Computed values

compound, space group, functional, N(E) within ~0.4 eV of EF [states/eV per atom]
CaMgTe2Se8, "I-4, #82", MS2, 0.428